Relaxed structures from a DFT study of a vacancy of S in ZnS (F-43m)

They can include metastable forms, forms that only their symmetry keeps from distorting, and reference structures, such as a clean host or a free molecule. Many lattices were held, and may come from another functional. Learned potentials proposed many of the starting structures, and made any amorphous part.

A supercell with the defect (107 S and 108 Zn atoms, charge +2), relaxed in r2SCAN:
215
Lattice="0 16.1704 0 -16.1704 0 0 0 0 16.1704" pbc="T T T"
Zn -13.487 2.687 0.007
Zn -2.654 2.654 0.001
Zn -16.15 5.378 0.013
Zn -13.496 8.098 0.012
Zn -16.159 10.788 0.008
Zn -10.821 10.821 0.001
Zn -13.485 13.484 0.007
Zn -8.098 13.496 0.013
Zn -2.688 13.487 0.008
Zn -5.378 16.149 0.013
Zn -16.161 16.161 0.007
Zn -10.788 16.159 0.008
Zn -5.053 5.051 0.337
Zn -8.423 8.423 0.338
S -4.044 1.352 1.346
S -1.352 4.044 1.346
S -12.123 9.431 1.346
S -9.431 12.123 1.346
S -14.826 1.346 1.352
S -9.436 1.345 1.35
S -12.131 4.04 1.351
S -6.767 4.026 1.364
S -14.823 6.738 1.353
S -9.449 6.708 1.365
S -4.027 6.766 1.364
S -6.708 9.449 1.363
S -1.345 9.435 1.35
S -14.82 12.129 1.352
S -4.039 12.131 1.35
S -12.129 14.82 1.352
S -6.738 14.823 1.353
S -1.346 14.826 1.352
Zn -2.689 -0.001 2.702
Zn -10.787 2.688 2.702
Zn -5.389 2.654 2.736
Zn 0.001 2.688 2.702
Zn -13.487 5.382 2.703
Zn -2.654 5.389 2.736
Zn -16.159 8.093 2.703
Zn -10.821 8.086 2.736
Zn -5.398 8.077 2.75
Zn -13.476 10.786 2.701
Zn -8.086 10.821 2.736
Zn -2.688 10.787 2.702
Zn -16.168 13.477 2.701
Zn -10.787 13.475 2.701
Zn -5.382 13.487 2.703
Zn -13.478 16.168 2.701
Zn -8.093 16.159 2.703
Zn -8.077 5.398 2.751
S -12.128 1.347 4.043
S -1.348 1.348 4.042
S -14.826 4.038 4.044
S -9.435 4.04 4.045
S -4.044 4.044 4.038
S -14.82 9.437 4.044
S -9.431 9.431 4.038
S -4.04 9.435 4.045
S -12.128 12.127 4.042
S -1.347 12.128 4.043
S -14.823 14.823 4.044
S -9.437 14.82 4.044
S -4.038 14.826 4.044
S -6.749 1.335 4.055
S -12.14 6.727 4.055
S -6.738 6.738 4.068
S -1.335 6.749 4.055
S -6.727 12.141 4.055
Zn -13.478 2.689 5.393
Zn -8.093 2.687 5.401
Zn -2.689 2.689 5.391
Zn -16.161 5.383 5.4
Zn -10.788 5.382 5.402
Zn -5.378 5.378 5.411
Zn -13.485 8.092 5.399
Zn -8.098 8.098 5.411
Zn -2.688 8.093 5.401
Zn -16.168 10.786 5.393
Zn -10.787 10.787 5.391
Zn -5.382 10.787 5.401
Zn -13.477 13.477 5.392
Zn -8.092 13.484 5.4
Zn -2.689 13.477 5.392
Zn -10.787 16.168 5.392
Zn -5.383 16.161 5.4
Zn 0.002 16.168 5.392
S -14.823 1.346 6.738
S -9.437 1.346 6.74
S -4.038 1.346 6.735
S -12.129 4.038 6.74
S -6.738 4.037 6.737
S -1.346 4.038 6.735
S -14.823 6.738 6.738
S -9.438 6.738 6.738
S -4.037 6.738 6.738
S -12.129 9.437 6.735
S -6.738 9.439 6.738
S -1.347 9.437 6.74
S -14.823 12.129 6.737
S -9.437 12.129 6.735
S -4.038 12.129 6.74
S -12.129 14.823 6.737
S -6.738 14.823 6.738
S -1.346 14.823 6.737
Zn -16.168 2.689 8.083
Zn -10.787 2.689 8.084
Zn -5.383 2.688 8.074
Zn -13.485 5.383 8.076
Zn -8.097 5.378 8.065
Zn -2.688 5.382 8.074
Zn -16.162 8.092 8.076
Zn -10.788 8.093 8.074
Zn -5.378 8.097 8.065
Zn -13.478 10.787 8.083
Zn -8.093 10.788 8.074
Zn -2.689 10.786 8.085
Zn -10.787 13.478 8.083
Zn -5.383 13.484 8.076
Zn 0.002 13.477 8.083
Zn -13.477 16.168 8.083
Zn -8.092 16.161 8.076
Zn -2.689 16.168 8.083
S -12.127 1.348 9.433
S -6.727 1.335 9.42
S -1.347 1.347 9.432
S -14.82 4.038 9.431
S -9.431 4.045 9.437
S -4.04 4.04 9.43
S -12.14 6.749 9.42
S -6.737 6.738 9.407
S -1.335 6.727 9.42
S -14.826 9.437 9.431
S -9.436 9.436 9.429
S -4.044 9.431 9.438
S -12.128 12.128 9.432
S -6.748 12.14 9.42
S -1.348 12.127 9.433
S -14.823 14.823 9.431
S -9.437 14.826 9.431
S -4.038 14.82 9.431
Zn -8.086 2.654 10.739
Zn -10.821 5.389 10.74
Zn -5.398 5.398 10.725
Zn -8.079 8.077 10.724
Zn -2.654 8.086 10.74
Zn -5.389 10.821 10.739
Zn -10.787 -0.001 10.774
Zn -13.476 2.689 10.774
Zn -2.688 2.688 10.773
Zn -16.159 5.382 10.773
Zn -13.487 8.093 10.773
Zn -10.787 10.787 10.773
Zn 0 10.786 10.774
Zn -13.478 13.478 10.774
Zn -8.093 13.487 10.773
Zn -2.689 13.475 10.774
Zn -16.168 16.168 10.774
Zn -5.382 16.159 10.772
S -14.82 1.346 12.123
S -4.04 1.344 12.125
S -9.431 1.353 12.129
S -12.123 4.044 12.129
S -6.708 4.026 12.111
S -1.345 4.04 12.125
S -14.823 6.738 12.122
S -4.026 6.708 12.112
S -9.449 6.767 12.112
S -12.131 9.436 12.125
S -6.767 9.449 12.111
S -1.352 9.431 12.129
S -14.826 12.129 12.123
S -9.435 12.131 12.125
S -4.044 12.123 12.129
S -12.129 14.826 12.123
S -6.738 14.823 12.122
S -1.346 14.82 12.123
Zn -8.423 5.052 13.138
Zn -5.053 8.423 13.138
Zn -5.398 2.638 13.482
Zn -16.159 2.687 13.467
Zn -10.821 2.654 13.474
Zn -13.496 5.378 13.463
Zn -2.639 5.397 13.483
Zn -16.15 8.097 13.463
Zn -10.836 8.078 13.484
Zn -13.487 10.787 13.468
Zn -8.077 10.835 13.482
Zn -2.654 10.821 13.474
Zn -16.162 13.484 13.468
Zn -10.788 13.486 13.468
Zn -5.378 13.496 13.463
Zn -8.098 16.15 13.463
Zn -13.484 16.161 13.468
Zn -2.687 16.158 13.467
S -12.14 1.335 14.833
S -6.738 1.322 14.823
S -1.335 1.335 14.812
S -14.823 4.037 14.823
S -4.026 4.026 14.793
S -12.153 6.738 14.823
S -1.322 6.738 14.823
S -14.823 9.438 14.823
S -9.449 9.449 14.794
S -12.141 12.14 14.812
S -1.335 12.14 14.834
S -6.738 12.153 14.822
S -14.823 14.823 14.822
S -9.438 14.823 14.823
S -4.037 14.823 14.823
S -9.449 4.027 14.853
S -4.026 9.449 14.852
Zn -8.078 2.64 16.163
Zn -10.837 5.398 16.164
Zn -2.64 8.076 16.163
Zn -5.397 10.837 16.162
